Calculated properties

HSE06 (partly with r²SCAN force constants) + T-matrix and Boltzmann transport predicts that Znᵢ in carbon (space group Fd3̄m) (q = -1, 1 unpaired spin, defect density 1e20 cm⁻³, without phonon-carrier scattering) (remark: the same calculation in r2SCAN missed its lab check on dopants that give free carriers; leaves out scattering by the defect's spin or reorientation; from a small supercell, whose images affect the defect strongly) has a phonon thermal conductivity at room temperature with mean free paths limited to 20 nm by boundary scattering of 58.3 W m⁻¹ K⁻¹, a phonon thermal conductivity at room temperature with mean free paths limited to 100 nm by boundary scattering of 140 W m⁻¹ K⁻¹ and a phonon thermal conductivity at room temperature with mean free paths limited to 1000 nm by boundary scattering of 241 W m⁻¹ K⁻¹.
HSE06 (partly with r²SCAN force constants) + T-matrix and Boltzmann transport predicts that P_Ga in zinc-blende gallium(III) arsenide (charge state 0, 1×10²⁰ defects per cm³) (remark: the same calculation in r2SCAN missed its lab check; from a small supercell, whose images affect the defect strongly; the force constants are rough) has a phonon thermal conductivity at room temperature with mean free paths limited to 20 nm by boundary scattering of 5.22 W m⁻¹ K⁻¹, a phonon thermal conductivity at room temperature with mean free paths limited to 100 nm by boundary scattering of 8.87 W m⁻¹ K⁻¹ and a phonon thermal conductivity at room temperature with mean free paths limited to 1000 nm by boundary scattering of 12.1 W m⁻¹ K⁻¹.
PBEsol (partly with r²SCAN force constants) + T-matrix and Boltzmann transport gives Mn_Si in 3C-silicon carbide (defect charge +1, spin moment 2 μ_B, concentration 1·10²⁰ cm⁻³, neglecting scattering by free electrons and holes) (remark: the same calculation in r2SCAN missed its lab check on dopants that give free carriers; the defect's scattering is probably a little low; leaves out scattering by the defect's spin or reorientation; may not be converged in the phonon mesh; from a small supercell, whose images affect the defect strongly) a κ_L (300 K, defect IFC perturbation only) of 350 W m⁻¹ K⁻¹.
HSE06 (partly with r²SCAN force constants) + T-matrix and Boltzmann transport gives Ge on In's site in ZnInGaO4 (space group R3m) (ordered model, charge +1, no free-carrier scattering, 1e20 defects/cm³, averaged over directions) (remark: the same calculation in r2SCAN missed its lab check on dopants that give free carriers; the defect's scattering is probably a little low; the real, disordered material conducts heat much less well) a phonon thermal conductivity at room temperature with mean free paths limited to 20 nm by boundary scattering of 5.46 W m⁻¹ K⁻¹, a phonon thermal conductivity at room temperature with mean free paths limited to 100 nm by boundary scattering of 9.73 W m⁻¹ K⁻¹ and a phonon thermal conductivity at room temperature with mean free paths limited to 1000 nm by boundary scattering of 16.6 W m⁻¹ K⁻¹.
r²SCAN + T-matrix and Boltzmann transport gives Nb_In in bixbyite indium(III) oxide (In position of site symmetry C2, defect charge +2, defect density 1E20/cm³, electron-phonon scattering not included) (remark: this method missed its lab check on dopants that give free carriers) a κ_L (300 K, defect mass perturbation only) of 13.4 W m⁻¹ K⁻¹.
PBEsol (partly with r²SCAN force constants) + T-matrix and Boltzmann transport gives Zn_In in wurtzite indium(III) nitride (space group P6₃mc) (-1 charge state, excluding phonon scattering by free carriers, isotropic average) (remark: the same calculation in r2SCAN missed its lab check on dopants that give free carriers; the defect's scattering is probably a little low; the host's gap nearly or wholly closes in this functional) a k_L (300 K, defect conc. 1e17 cm⁻³) of 112 W m⁻¹ K⁻¹, a lattice component of the thermal conductivity at room temperature with 1 × 10¹⁸ defects per cm³ of 112 W m⁻¹ K⁻¹, a phonon contribution to the thermal conductivity at room temperature with 1 × 10¹⁹ defects per cm³ of 107 W m⁻¹ K⁻¹, a lattice heat conductivity for 1 × 10²⁰ defects per cubic centimetre at room temperature of 83.4 W m⁻¹ K⁻¹ and a 300 K lattice thermal conductivity at a defect density of 1E21 cm-3 of 39.7 W m⁻¹ K⁻¹.
HSE06 (partly with r²SCAN force constants) + T-matrix and Boltzmann transport gives Rh on Ga's site in wurtzite GaN (space group P63mc) (charge +2, no free-carrier scattering, averaged over directions) (remark: the same calculation in r2SCAN missed its lab check on dopants that give free carriers; the defect's scattering is probably a little low; from a small supercell, whose images affect the defect strongly) a k_L (300 K, defect conc. 1e17 cm⁻³) of 238 W m⁻¹ K⁻¹, a lattice component of the thermal conductivity at room temperature with 1 × 10¹⁸ defects per cm³ of 235 W m⁻¹ K⁻¹, a phonon contribution to the thermal conductivity at room temperature with 1 × 10¹⁹ defects per cm³ of 212 W m⁻¹ K⁻¹, a lattice heat conductivity for 1 × 10²⁰ defects per cubic centimetre at room temperature of 136 W m⁻¹ K⁻¹ and a 300 K lattice thermal conductivity at a defect density of 1E21 cm-3 of 63.7 W m⁻¹ K⁻¹.
HSE06 (partly with r²SCAN force constants) + T-matrix and Boltzmann transport gives Ni on Ga's site in beta-Ga2O3 (space group C2/m) (octahedral Ga site, charge -1, 2 unpaired electrons, no free-carrier scattering, 1e20 defects/cm³, averaged over directions) (remark: the same calculation in r2SCAN missed its lab check on dopants that give free carriers; the defect's scattering is probably a little low; leaves out scattering by the defect's spin or reorientation) a κ_L (300 K, defect IFC perturbation only) of 15.9 W m⁻¹ K⁻¹.
HSE06 (partly with r²SCAN force constants) + T-matrix and Boltzmann transport predicts that La_Al in alpha-aluminum oxide (space group R3̄c) (charge state 0, optimized geometry with off-center La, directional average) (remark: the same calculation in r2SCAN missed its lab check; may not be converged in the phonon mesh) has a k_L (300 K, defect conc. 1e17 cm⁻³) of 37.3 W m⁻¹ K⁻¹, a lattice component of the thermal conductivity at room temperature with 1 × 10¹⁸ defects per cm³ of 37.0 W m⁻¹ K⁻¹, a phonon contribution to the thermal conductivity at room temperature with 1 × 10¹⁹ defects per cm³ of 34.7 W m⁻¹ K⁻¹, a lattice heat conductivity for 1 × 10²⁰ defects per cubic centimetre at room temperature of 25.1 W m⁻¹ K⁻¹ and a 300 K lattice thermal conductivity at a defect density of 1E21 cm-3 of 11.1 W m⁻¹ K⁻¹.
PBEsol (partly with r²SCAN force constants) + T-matrix and Boltzmann transport predicts that B on As's site in zinc-blende InAs (space group F-43m) (charge -2, no free-carrier scattering, 1e20 defects/cm³) (remark: the same calculation in r2SCAN missed its lab check on dopants that give free carriers; the host's gap nearly or wholly closes in this functional) has a κ_L (300 K, defect mass perturbation only) of 18.5 W m⁻¹ K⁻¹.
r²SCAN + T-matrix and Boltzmann transport gives Br on Ge's site in diamond-cubic Ge (space group Fd-3m) (charge +1, no free-carrier scattering) (remark: this method missed its lab check on dopants that give free carriers; rough, as its electronic state depends on the k-points; rough, as an atom is too loosely held to be harmonic) a k_L (300 K, defect conc. 1e17 cm⁻³) of 60.2 W m⁻¹ K⁻¹, a lattice component of the thermal conductivity at room temperature with 1 × 10¹⁸ defects per cm³ of 58.6 W m⁻¹ K⁻¹, a phonon contribution to the thermal conductivity at room temperature with 1 × 10¹⁹ defects per cm³ of 49.6 W m⁻¹ K⁻¹, a lattice heat conductivity for 1 × 10²⁰ defects per cubic centimetre at room temperature of 28.0 W m⁻¹ K⁻¹ and a 300 K lattice thermal conductivity at a defect density of 1E21 cm-3 of 9.92 W m⁻¹ K⁻¹.
r²SCAN + T-matrix and Boltzmann transport gives Ni_Zn in zincite (zinc(II) oxide) (defect charge +1, spin moment 3 μ_B, concentration 1·10²⁰ cm⁻³, neglecting scattering by free electrons and holes) (remark: this method missed its lab check on dopants that give free carriers; the defect's scattering is probably a little low; leaves out scattering by the defect's spin or reorientation) a κ_L (⊥ c, 300 K) of 42.9 W m⁻¹ K⁻¹ and a lattice thermal conductivity along the c axis at room temperature of 47.1 W m⁻¹ K⁻¹.
PBEsol (partly with r²SCAN force constants) + T-matrix and Boltzmann transport gives Sb_In in zinc-blende indium(III) phosphide (space group F4̄3m) (+2 charge state, excluding phonon scattering by free carriers) (remark: the same calculation in r2SCAN missed its lab check on dopants that give free carriers; the defect's scattering is probably a little low) a k_L (300 K, defect conc. 1e17 cm⁻³) of 51.1 W m⁻¹ K⁻¹, a lattice component of the thermal conductivity at room temperature with 1 × 10¹⁸ defects per cm³ of 50.7 W m⁻¹ K⁻¹, a phonon contribution to the thermal conductivity at room temperature with 1 × 10¹⁹ defects per cm³ of 47.3 W m⁻¹ K⁻¹, a lattice heat conductivity for 1 × 10²⁰ defects per cubic centimetre at room temperature of 33.1 W m⁻¹ K⁻¹ and a 300 K lattice thermal conductivity at a defect density of 1E21 cm-3 of 17.1 W m⁻¹ K⁻¹.
r²SCAN + T-matrix and Boltzmann transport predicts that Sb_Zr in monoclinic zirconium dioxide (defect charge +1, conc. 1E20 cm-3, w/o free-carrier scattering, directional avg.) (remark: this method missed its lab check on dopants that give free carriers; the defect's scattering is probably a little low; the host's anharmonic force constants fit less well than usual) has a phonon thermal conductivity at room temperature with mean free paths limited to 20 nm by boundary scattering of 4.72 W m⁻¹ K⁻¹, a phonon thermal conductivity at room temperature with mean free paths limited to 100 nm by boundary scattering of 6.51 W m⁻¹ K⁻¹ and a phonon thermal conductivity at room temperature with mean free paths limited to 1000 nm by boundary scattering of 8.21 W m⁻¹ K⁻¹.
r²SCAN + T-matrix and Boltzmann transport gives Ag on Mg's site in MgO (space group Fm-3m) (charge -1, no free-carrier scattering) (remark: this method missed its lab check on dopants that give free carriers; the defect's scattering is probably a little low) a k_L (300 K, defect conc. 1e17 cm⁻³) of 53.7 W m⁻¹ K⁻¹, a lattice component of the thermal conductivity at room temperature with 1 × 10¹⁸ defects per cm³ of 53.4 W m⁻¹ K⁻¹, a phonon contribution to the thermal conductivity at room temperature with 1 × 10¹⁹ defects per cm³ of 51.1 W m⁻¹ K⁻¹, a lattice heat conductivity for 1 × 10²⁰ defects per cubic centimetre at room temperature of 39.6 W m⁻¹ K⁻¹ and a 300 K lattice thermal conductivity at a defect density of 1E21 cm-3 of 17.4 W m⁻¹ K⁻¹.
r²SCAN + T-matrix and Boltzmann transport predicts that Pt on Si's site in diamond cubic Si (space group Fd-3m) (neutral, 1e20 defects/cm³) (remark: this method missed its lab check; rough, as its electronic state depends on the k-points; rough, as an atom is too loosely held to be harmonic) has a κ_L (300 K, defect mass perturbation only) of 58.9 W m⁻¹ K⁻¹ and a κ_L (300 K, defect IFC perturbation only) of 41.6 W m⁻¹ K⁻¹.
PBEsol (partly with r²SCAN force constants) + T-matrix and Boltzmann transport gives vanadium on the Ge site in zinc-blende GeSi (ordered approximant, q = -1 defect with 2 unpaired e⁻, 1E20 defects/cc, free-carrier scattering not included) (remark: the same calculation in r2SCAN missed its lab check on dopants that give free carriers; leaves out scattering by the defect's spin or reorientation; from a small supercell, whose images affect the defect strongly; the real, disordered material conducts heat much less well) a κ_L (300 K, defect mass perturbation only) of 97.7 W m⁻¹ K⁻¹ and a κ_L (300 K, defect IFC perturbation only) of 45.2 W m⁻¹ K⁻¹.
HSE06 (partly with r²SCAN force constants) + T-matrix and Boltzmann transport predicts that As_B in zinc-blende boron phosphide (1×10²⁰ cm⁻³ of defects in the +2 charge state, neglecting phonon-carrier scattering) (remark: the same calculation in r2SCAN missed its lab check on dopants that give free carriers; from a small supercell, whose images affect the defect strongly) has a phonon thermal conductivity at room temperature with mean free paths limited to 20 nm by boundary scattering of 27.7 W m⁻¹ K⁻¹, a phonon thermal conductivity at room temperature with mean free paths limited to 100 nm by boundary scattering of 61.7 W m⁻¹ K⁻¹ and a phonon thermal conductivity at room temperature with mean free paths limited to 1000 nm by boundary scattering of 104 W m⁻¹ K⁻¹.
PBEsol (partly with r²SCAN force constants) + T-matrix and Boltzmann transport gives Li_Al in wurtzite aluminum nitride (space group P6₃mc) (1×10^20 uncharged defects per cm³, each with 2 unpaired electrons) (remark: the same calculation in r2SCAN missed its lab check; leaves out scattering by the defect's spin or reorientation; the change in the bonds probably reaches beyond the atoms calculated; rough, as its electronic state depends on the k-points; sensitive to a small gap between the defect's levels) a κ_L (⊥ c, 300 K) of 130 W m⁻¹ K⁻¹ and a lattice thermal conductivity along the c axis at room temperature of 127 W m⁻¹ K⁻¹.
r²SCAN + T-matrix and Boltzmann transport gives Fe on Sn's site in rutile SnO2 (space group P42/mnm) (charge +1, 3 unpaired electrons, no free-carrier scattering, 1e20 defects/cm³, averaged over directions) (remark: this method missed its lab check on dopants that give free carriers; leaves out scattering by the defect's spin or reorientation; the change in the bonds probably reaches beyond the atoms calculated) a κ_L (300 K, defect mass perturbation only) of 42.7 W m⁻¹ K⁻¹.
PBEsol (partly with r²SCAN force constants) + T-matrix and Boltzmann transport gives Mgᵢ in boron nitride (space group F4̄3m) (1×10²⁰ cm⁻³ of defects in the +2 charge state, neglecting phonon-carrier scattering) (remark: the same calculation in r2SCAN missed its lab check on dopants that give free carriers; the defect's scattering is probably a little low; from a small supercell, whose images affect the defect strongly) a phonon thermal conductivity at room temperature with mean free paths limited to 20 nm by boundary scattering of 49.6 W m⁻¹ K⁻¹, a phonon thermal conductivity at room temperature with mean free paths limited to 100 nm by boundary scattering of 103 W m⁻¹ K⁻¹ and a phonon thermal conductivity at room temperature with mean free paths limited to 1000 nm by boundary scattering of 169 W m⁻¹ K⁻¹.
r²SCAN + T-matrix and Boltzmann transport predicts that C on As's site in cubic BAs (space group F-43m) (charge -1, no free-carrier scattering, 1e20 defects/cm³) (remark: this method missed its lab check on dopants that give free carriers) has a phonon thermal conductivity at room temperature with mean free paths limited to 20 nm by boundary scattering of 19.5 W m⁻¹ K⁻¹, a phonon thermal conductivity at room temperature with mean free paths limited to 100 nm by boundary scattering of 56.4 W m⁻¹ K⁻¹ and a phonon thermal conductivity at room temperature with mean free paths limited to 1000 nm by boundary scattering of 131 W m⁻¹ K⁻¹.
r²SCAN + T-matrix and Boltzmann transport predicts that Mg_Al in cubic aluminum arsenide (1×10²⁰ cm⁻³ of defects in the -1 charge state, neglecting phonon-carrier scattering) (remark: this method missed its lab check on dopants that give free carriers) has a κ_L (300 K, defect mass perturbation only) of 99.9 W m⁻¹ K⁻¹.
HSE06 (partly with r²SCAN force constants) + T-matrix and Boltzmann transport predicts that B_Hf in monoclinic hafnia (charge state -1, off-site B (interstitial–vacancy-like), free-carrier scattering neglected, directionally averaged) (remark: the same calculation in r2SCAN missed its lab check on dopants that give free carriers; the defect's scattering is probably a little low; the host's anharmonic force constants fit less well than usual) has a k_L (300 K, defect conc. 1e17 cm⁻³) of 13.1 W m⁻¹ K⁻¹, a lattice component of the thermal conductivity at room temperature with 1 × 10¹⁸ defects per cm³ of 13.0 W m⁻¹ K⁻¹, a phonon contribution to the thermal conductivity at room temperature with 1 × 10¹⁹ defects per cm³ of 12.6 W m⁻¹ K⁻¹, a lattice heat conductivity for 1 × 10²⁰ defects per cubic centimetre at room temperature of 9.84 W m⁻¹ K⁻¹ and a 300 K lattice thermal conductivity at a defect density of 1E21 cm-3 of 4.72 W m⁻¹ K⁻¹.
r²SCAN + T-matrix and Boltzmann transport gives Se_N in beta-silicon nitride (isotropic average, defects of charge +1 at the N(2c) site on the C_3 axis, excluding scattering by free carriers) (remark: this method missed its lab check on dopants that give free carriers; the defect's scattering is probably a little low; this method makes the pure crystal's conductivity far too high) a k_L (300 K, defect conc. 1e17 cm⁻³) of 204 W m⁻¹ K⁻¹, a lattice component of the thermal conductivity at room temperature with 1 × 10¹⁸ defects per cm³ of 198 W m⁻¹ K⁻¹, a phonon contribution to the thermal conductivity at room temperature with 1 × 10¹⁹ defects per cm³ of 163 W m⁻¹ K⁻¹, a lattice heat conductivity for 1 × 10²⁰ defects per cubic centimetre at room temperature of 86.4 W m⁻¹ K⁻¹ and a 300 K lattice thermal conductivity at a defect density of 1E21 cm-3 of 30.8 W m⁻¹ K⁻¹.
PBEsol (partly with r²SCAN force constants) + T-matrix and Boltzmann transport predicts that Si_Al in cubic aluminium phosphide (+1 charge state, excluding phonon scattering by free carriers) (remark: the same calculation in r2SCAN missed its lab check on dopants that give free carriers; the defect's scattering is probably a little low) has a k_L (300 K, defect conc. 1e17 cm⁻³) of 82.6 W m⁻¹ K⁻¹, a lattice component of the thermal conductivity at room temperature with 1 × 10¹⁸ defects per cm³ of 82.5 W m⁻¹ K⁻¹, a phonon contribution to the thermal conductivity at room temperature with 1 × 10¹⁹ defects per cm³ of 81.4 W m⁻¹ K⁻¹, a lattice heat conductivity for 1 × 10²⁰ defects per cubic centimetre at room temperature of 72.6 W m⁻¹ K⁻¹ and a 300 K lattice thermal conductivity at a defect density of 1E21 cm-3 of 46.6 W m⁻¹ K⁻¹.